First-principles data

Mn3Fe2Se6 [Pmm2] | HSE | calculated band gap: 1.90 eV
TaReTe4 [Pmmn] | r2SCAN+rVV10 | calculated band gap: 0.64 eV